Simulation summary

gas-phase EI fragmentation pathway VCl3(NCO) + e⁻ → VCl2(NCO) + Cl⁺ + 2e⁻
functional: r2SCAN-D4//ωB97X-D3(BJ)
remark: not checked against measurements
0 K thermochemical threshold energy: 16.54 eV

rock salt ZnO with Cd on 4.17% of the cation sites, stress-free, one quasi-random Zn46Cd2O48 cell
functional: r2SCAN
remark: the same calculation in r2SCAN+rVV10 missed its lab check
relative energy with respect to the wurtzite phase: 203.1 meV per formula unit

amorphous GaZnO_x (Ga/Zn = 2/1), Zn atom (bonded to 5 O at 1.99 to 2.17 Å), pristine, quenched model 2
functional: LAK on r2SCAN geometries
remark: such values missed their lab check; a learned potential made the glass; the sign means little, as η is near 1
QCC C_Q for Zn-67: -15.8 MHz

single oxygen vacancy with an added NH unit near the amorphous HfO2/amorphous InGaZn4O7 heterointerface, in the amorphous InGaZn4O7, 0.6 Å away from interface 1
functional: r2SCAN
remark: one site in one model; the passivant doesn't stay bonded at the defect; this method missed its lab check
O–H interatomic distance, q = +4: 0.973 Å
harmonic O-H stretch frequency at charge +4: 3610 cm-1
anharmonic oxygen-hydrogen stretching wavenumber, charge +4: 3419 cm-1
harmonic O–D stretching frequency, charge state +4: 2628 cm-1
anharmonic O-D stretch wavenumber at charge state +4: 2526 cm-1

Co on the Ti sublattice at the (011) twin in C54 TiSi2, 3.53 solute atoms per nm², axes named a < b < c
functional: LAK + Landauer transport
remark: the same calculation in r2SCAN missed its lab check on pure metals' clean boundaries; the solute hardly binds there; the solute's site lies off the boundary plane; may not be converged
change in specific resistance relative to the clean grain boundary: 1.7 fΩ m²
specific resistance: 2.51 fΩ m²
mean reflection coefficient for electrons: 60.7 %
G/A (Landauer): 0.2418 ×10¹⁵ S/m²

one Al atom on free-standing pristine monolayer 1H-WSe2, at 2% biaxial tension
functional: r2SCAN+rVV10
remark: this method missed its lab check
adsorption energy at the most stable site, relative to the isolated atom (positive = bound): 1.22 eV
formation energy at the most stable site, referenced to bulk Al: 2.51 eV

hexagonal gallium nitride, defect pair of the hydrogen interstitial and phosphorus replacing nitrogen, charge 0, spin 1/2, about Cs symmetry, nucleus: Ga with 3 N at 1.93 Å and 1 P at 2.22 Å, 2.51 Å from the atom with the most spin, mean of 2 alike
functional: HSE06
remark: this charge is never the stable one; the isotropic part lacks core polarization
⁶⁹Ga principal hyperfine coupling constant (smallest in magnitude): 103 MHz
intermediate-magnitude principal value of the ⁶⁹Ga hyperfine tensor: 103 MHz
⁶⁹Ga principal hyperfine coupling constant (largest in magnitude): 126 MHz

P21/c monoclinic Hf0.5Zr0.5O2 with 6.25% Gd and 3.12% Ce cation-site substitution and 1.56% compensating O-site vacancies, zero stress, one Zr15Hf14Gd2CeO63 special quasirandom structure (SQS)
functional: HSE06 on r2SCAN+rVV10 geometries
remark: not checked against measurements
total energy relative to the ferroelectric orthorhombic phase (Pca21): -46.8 meV per formula unit

one Co atom filling a monovacancy 3.8 Å beneath the Ir(100) surface
functional: RPBE on rescaled rev-vdW-DF2 geometries
remark: the same calculation in rev-vdW-DF2 missed its lab check on pure metals; the real surface reconstructs, unlike this one
ΔE_subst with ferromagnetic Co(s) as source and Ir(s) as sink: 0.14 eV

monolayer MoS2, with one top S in 16 missing, etch step NF3(g) → F (on 2 Mo) + NF2 (near the surface, with no covalent bond to it) (NF3 breaking its N-F bond), 1.40 nm² cell
functional: r2SCAN+rVV10
remark: its k-points omit Γ, so the gap may be too wide
slab HOMO energy vs. vacuum before the reaction step: -6.07 eV
E_LUMO − E_vac of the slab before reaction: -4.85 eV

C (Fd-3m), Pd on C's site, charge +1, 1 unpaired electron
functional: r2SCAN
remark: rough, as its spin state depends on the k-points
Pd–C distance to the 4 nearest C neighbors: 1.86 Å
k_stretch(Pd–C) for the 4 nearest C atoms: 25.9 eV/Å²

elementary step CHCCH* + * → CHC* + CH* on Al-terminated RuAl(100)
functional: rev-vdW-DF2
remark: not checked against measurements
reaction energy relative to isolated adsorbed species, without coadsorbate interactions: 1.02 eV